Computed values

[HSE06 on r2SCAN+rVV10 geometries] 180° ferroelectric domain wall lying in the (31-40) plane of wurtzite CdS, IDB* inversion domain boundary, kinks every 3½ unit cells, wall step by motion of these kinks (remark: not checked against measurements; small changes of the gap are unreliable): theoretical electronic band gap (of a single domain, on the supercell's k-mesh) = 2.18 eV, theoretical electronic band gap (with the walls, on the supercell's k-mesh) = 2.20 eV, E_VBM − E_VBM(single domain) = 0.01 eV, conduction band edge energy referenced to the single-domain conduction band edge = 0.03 eV
[PBEsol] (Mg, Ta) co-doped layered hexagonal GaN with 33.3% Mg and 16.7% Ta on the cation sites, layers held flat, no applied stress, one SQS realization with cell contents Ga24Mg16Ta8N48 (remark: the same calculation in HSE06 missed its lab check): theoretical electronic band gap (counting any defect levels) = 1.54 eV